compound & space group & system & functional & remark & specific surface energy [J/m^2] \\
\hline
rhenium antimonide ReSb₄ & P1̄, no. 2 & (0 1 0) surface plane, slab thickness = 6.5 Å & PET-OMAD-S (machine-learned potential) & - & 0.52 \\
palladium nickel germanide PdNiGe₂ & Pmc2₁, no. 26 & (0 1 0) surface plane, slab thickness = 12.0 Å & PET-OMat-S (machine-learned potential) & - & 1.25 \\
WRu & R-3m & (11-20) surface, 6.9 Å film & r²SCAN+SOC & doubtful: it includes the strain energy of another functional's geometry & 2.94 \\
lanthanum yttriate (LaYO₃) & P3̄m1, no. 164 & (112̄0) surface plane, slab thickness = 7.5 Å & DFT-PBE & doubtful: it includes the strain energy of another functional's geometry & 1.12 \\
In2AlPAs2 & Cm & (010) surface, 4.2 Å film & PET-MAD-S 1.6 (machine-learned potential) & - & 0.57 \\
ZrGa3 & I4/mmm & (100) surface, 5.9 Å film & DFT-r2SCAN & doubtful: it includes the strain energy of another functional's geometry & 1.59 \\
Mg-Li-Sn compound MgLiSn & F4̄3m, no. 216 & (1 1 0) surface plane, slab thickness = 11.2 Å & DFT (LDA) & doubtful: it includes the strain energy of another functional's geometry & 0.45 \\
Cd₅S₃Se₂ & R3m, no. 160 & (112̄0) surface plane, slab thickness = 4.2 Å & DFT-PBE & doubtful: it includes the strain energy of another functional's geometry & 0.25 \\